DFT results

the reaction HCOOH* → HCO* + OH* on Ir(111) precovered with 1.9 (Cp) per nm², 1.61 nm² cell by harmonic transition-state theory on r2SCAN+rVV10//rev-vdW-DF2 (remark: the same calculation in rev-vdW-DF2 missed its lab check on clean surfaces' barriers; the layer has a lower arrangement that the search missed) -> log10 kf(200 °C) in s⁻¹ 9.3, log10 kf(300 °C) in s⁻¹ 9.7, log10 kf(400 °C) in s⁻¹ 10.0, log10 of the reverse rate coefficient in s⁻¹ per surface site at 300 °C, for unit coverages of the reacting species 8.8
the reaction CH3OH* → CH3* + OH* on Mo(110) precovered with 7.1 CO per nm², 1.12 nm² cell by harmonic transition-state theory on r2SCAN+rVV10//rev-vdW-DF2 (remark: the same calculation in rev-vdW-DF2 missed its lab check on clean surfaces' barriers; a lower path, on which other bonds change too, may exist) -> log10 kf(200 °C) in s⁻¹ 2.2, log10 kf(300 °C) in s⁻¹ 4.3, log10 kf(400 °C) in s⁻¹ 5.8, log10 of the reverse rate coefficient in s⁻¹ per surface site at 300 °C, for unit coverages of the reacting species -9.8
decomposition of surface-bound HCOOH to surface-bound HCOO and H on Rh(111) with 3.0 coadsorbed CH₂CHCH₂ per nm², lateral cell area: 1.01 nm² by harmonic transition-state theory on rev-vdW-DF2 (remark: this method missed its lab check on clean surfaces' barriers) -> log10 kf(200 °C) in s⁻¹ 12.6, log10 kf(300 °C) in s⁻¹ 12.7, log10 kf(400 °C) in s⁻¹ 12.8, log10 of the reverse rate coefficient in s⁻¹ per surface site at 300 °C, for unit coverages of the reacting species 5.7
reaction Ru(Me-amd)2* → Ru(CH3NC(CH3)NCH2)(Me-amd)* + H* on Ru(10-15), Me-amd: N,N'-dimethylacetamidinate by harmonic transition-state theory on rev-vdW-DF2 (remark: this method missed its lab check on barriers; the barrier may be far too high, as the path may not begin at the reactant's lowest pose) -> log10 kf(200 °C) in s⁻¹ 6.1, log10 kf(300 °C) in s⁻¹ 7.2, log10 kf(400 °C) in s⁻¹ 8.1, log10 of the reverse rate coefficient in s⁻¹ per surface site at 300 °C, for unit coverages of the reacting species 4.5